DFT results

Calculations on TcIrLi4O6 (C2) with r2SCAN yield a NN Tc–O separation of 1.98 Å, a NN Li–O separation of 1.99 Å and a NN Ir–O separation of 2.03 Å.
With r2SCAN, we obtain for Ga3Ca2Si (Cm) a Ca 3d PDOS at EF (states/eV/Ca atom) of 0.35, a Ga 4s PDOS at EF (states/eV/Ga atom) of 0.067, a Ga 4p PDOS at EF (states/eV/Ga atom) of 0.23 and a Si 3p PDOS at EF (states/eV/Si atom) of 0.24.
Calculations on BaPdPtIn5 (Imm2) with r2SCAN yield an average Bader volume per Ba atom of 28.3 Å³, an average Bader volume per Pd atom of 23.6 Å³, an average Bader volume per Pt atom of 26.8 Å³ and an average Bader volume per In atom of 23.4 Å³.
With r2SCAN, we obtain for FeMoAs (Pnma) an EFG Vzz (As) of -1.68 ×10²¹ V/m², an As-site field-gradient asymmetry parameter of 0.40, a magnitude of e²qQ/h at the As site of 12.6 MHz and a highest NQR transition frequency for As of 6.48 MHz.
Calculations on CoNdAsO (P4/nmm) with r2SCAN yield a Fermi-level density of states of 0.23 per eV per atom.
With r²SCAN+rVV10 shifted to the HSE06 gap, we obtain for Gd2LiCsS4 (Cmcm) a direct optical absorption onset E_onset at 1 μm⁻¹ of 3.23 eV, a theoretical absorption onset relative to the band gap of 0.42 eV, a direct optical absorption onset E_onset at 10 μm⁻¹ of 3.74 eV, an absorption coefficient at 589 nm from direct transitions of 0.00 per μm and a photovoltaic efficiency limit of a 0.5 μm film from direct optical transitions of 2.6 %.
Calculations on SnVTiC (P-3m1) with r2SCAN yield a ρλ along the worst axis of 53.4 ×10⁻¹⁶ Ω m².
With r2SCAN, we obtain for Fe4BiSb12 (Im-3) a Fe 3d PDOS at EF (states/eV/Fe atom) of 0.45, a Bi 6s PDOS at EF (states/eV/Bi atom) of 0.011, a Bi 6p PDOS at EF (states/eV/Bi atom) of 0.81, a Sb 5s PDOS at EF (states/eV/Sb atom) of 0.019 and a Sb 5p PDOS at EF (states/eV/Sb atom) of 0.16.